DFT results

triclinic C12H4I4O2S4 (space group P-1), (100)-plane biaxial strain: +0.5% | rVV10 | strain energy: 0.080 meV/atom | average in-plane stress (tensile positive): 0.157 GPa